Simulation summary

r²SCAN predicts that Cu2InAlO4 (space group C2/m) (-0.5% biaxial strain in the (001) plane) has a volume per atom of 11.7 A^3/atom.